Calculated properties

crystal; space group; system; functional; remark; result; lab value
TiZrHf4N6; P-1; -; GAM; -; DOS near E_F (about ±0.4 eV) 0.348 states/eV per atom; -
beta-Co (111); -; 10.0 Å thick film; MVS; -; net spin moment 1.83 Bohr magnetons per atom; -
Ag5MgCa; I-4m2; -; HSE06; -; volume per atom 20.4 A^3/atom; -
Zn3Zr2Hf (110); P4/mmm; 9.3 Å thick film; r2SCAN; -; vacuum work function 4.16 eV; -
CaSr4Ba (110); P4/mmm; 13.3 Å thick film; PBEsol; doubtful: this method may have relaxed the cell to another structure than the given one; vacuum work function 2.54 eV; -
tetragonal TlS; I4/mcm; (100) surface, 11.5 Å film; r2SCAN+rVV10; -; calculated band gap 1.31 eV; bulk TlS (I4/mcm): band gap = 0.9 eV
Sc2AsSe; R-3m; -; PBEsol; -; volume per atom 19.8 A^3/atom; -
Al2CoSi2 (010); C2/m; 7.3 Å thick film; LDA; doubtful: it includes the strain energy of another functional's geometry; surface energy σ 1.55 J/m^2; -
SiGe; R3; -; MN12-SX; -; "calculated widest DOS gap near the Fermi level E_F 0.778 eV; calculated energy separation between the highest filled and lowest empty states 0.778 eV"; Si0.5Ge0.5 (alloy, amorphous): optical gap = 1.43 eV (film, hydrogenated a-Si,Ge:H, about 50 at.% Ge, magnetron sputtered, Tauc plot)
CePtBi; F-43m; -; PBEsol; -; formation energy -0.87 eV per atom; -
FeNaO6I (11-20); P312; 10.0 Å thick film; PBEsol+U; doubtful: it includes the strain energy of another functional's geometry; surface energy σ 0.75 J/m^2; -
ZnNiRhTa; I-4m2; W_Ta, on 1 of 8 sublattice sites; SOGGA; doubtful: the average over energy may be far from the value at the Fermi level itself, and can even change the other way; DOS near E_F (about ±0.4 eV) 0.594 states/eV per atom; -
GaMnLa3S7; P63; P_S (site 1 of 3), on 1 of 14 sublattice sites; BEEF-vdW; not the ground state; "M_tot per cell 9.003 μB; maximum atom-resolved spin moment 4.033 μB"; -
Cu5Pt3; R-3m; V_Pt[0], calculated in a cell of 32 atoms; PBEsol; -; DOS near E_F (about ±0.4 eV) 0.544 states/eV per atom; -
Ge5Si7; P-4m2; Al_Si (site 1 of 4), on 1 of 28 sublattice sites; HSE06; -; "calculated widest DOS gap near the Fermi level E_F 0.781 eV; calculated energy separation between the highest filled and lowest empty states 0.000 eV"; -
Pt2CoRh (11-20); R-3m; 4.0 Å thick film; r2SCAN; -; "DOS near E_F (about ±0.2 eV) 0.987 states/eV per atom; spin polarisation near the Fermi level -61.06 %; maximum atom-resolved spin moment 2.267 μB"; -
Zr3HfC2N2; C2/m; -; HSE06; -; calculated band gap 0.00 eV; -
GeSi3; Pmm2; V_Si[0] (next to 1 Ge and 3 Si), calculated in a cell of 32 atoms; r2SCAN; -; "M_tot per cell 2.007 μB; maximum atom-resolved spin moment 0.215 μB"; -
MoWTaSe6; Cm; 2D sheet, 1 ML; rVV10; -; DOS near E_F (about ±0.2 eV) 0.515 states/eV per atom; -
paramontroseite VO2; -; Ca_V, on 1 of 8 sublattice sites; vdW-DF-cx; -; "DOS near E_F (about ±0.4 eV) 0.384 states/eV per atom; spin polarisation near the Fermi level 69.42 %; M_tot per cell 4.973 μB; maximum atom-resolved spin moment 1.321 μB"; -
PtLu2; Pnma; -; PET-OMat-S (machine-learned potential); -; volume per atom 23.4 A^3/atom; -
Nb3Ge; Cmcm; -; PET-MAD-S 1.6 (machine-learned potential); -; "G_VRH 38.18 GPa; E_Hill 105.9 GPa; maximum phonon frequency at Γ (simulation cell) 244.5 1/cm; ν (Hill average) 0.387; isotropic aggregate V_P 4.938 km/s; isotropic aggregate V_S 2.118 km/s"; Nb3Ge (Pm-3n): longitudinal speed of sound = 5.78 km/s (300 K), transverse speed of sound = 2.9 km/s (300 K)
Bi2AuAgSr2; P-4m2; -; PBEsol; -; "isotropic aggregate V_S 1.575 km/s; θ_D^el 170.0 K"; -
L12 YPd3; Pm-3m; (111) surface, 4.7 Å film; PET-OMAD-S (machine-learned potential); -; surface energy σ 1.37 J/m^2; -
CrNb3; Fm-3m; Nb_Cr[0], 32-atom cell, Nb-rich growth conditions; PBEsol; -; formation energy E_f 0.18 eV; -
Sr3As2; P-3m1; -; PBEsol; doubtful; "⟨ε_∞⟩ 8.954; directionally averaged long-wavelength refractive index 2.992"; -
Al9Sc2Mg; P4/mmm; Sc_Mg[0], vs. pure elements, 48 atoms/cell; r2SCAN; -; formation energy E_f -2.08 eV; -
SrBi2ZrO6; R3; -; SevenNet-l3i5 (machine-learned potential); doubtful: the cell is unstable against strain in DFT; "elastic stiffness constant C44 27.10 GPa; ν (Hill average) 0.384; isotropic aggregate V_P 3.835 km/s; isotropic aggregate V_S 1.664 km/s; θ_D^el 220.9 K"; -
CuAgCs2Br6; I4/mmm; -; SevenNet-l3i5 (machine-learned potential); -; volume per atom 33.9 A^3/atom; -
ZnMoZrHf; P4mm; -; PBEsol+DMFT; -; "largest paramagnetic-state d-shell local moment at long times 0.129 μB; largest instantaneous d-shell magnetic moment 1.715 μB; ratio of the quasiparticle effective mass to the band mass 1.046"; -
Al3RuTa2 (10-10); P63/mmc; 4.4 Å thick film; HSE06; -; calculated band gap 0.00 eV; -
BaSc2As2; I4/mmm; (100) surface, 8.8 Å film; PBEsol; -; surface energy σ 1.05 J/m^2; -